Computed values

1. Zr5Sc3N8 (space group R-3m, rhombohedral), neutral Sc vacancy (V_Sc), 32-atom cell, from the pure elements: HSE06 (remark: doubtful: it includes the strain energy of another functional's geometry) defect formation energy 4.0 eV
2. Zn3NiPt2La3 (space group P-62m, hexagonal), neutral Pt-on-Zn antisite defect (Pt_Zn), 27-atom cell, from the pure elements: MACE-MPA-0 (machine-learned potential) defect formation energy -0.9 eV
3. Mo4Ge3Si5 (space group P4mm), neutral Mo-on-Ge antisite (site 3 of 3), 48-atom cell, from the pure elements: MACE-MPA-0 (machine-learned potential) defect formation energy 1.4 eV
4. ordered Sb2S0.5Te2.5, neutral Te vacancy (V_Te) (site 5 of 5) in a sheet, 20-atom cell, from the pure elements: BLYP (remark: doubtful: it includes the strain energy of another functional's geometry) defect formation energy 0.8 eV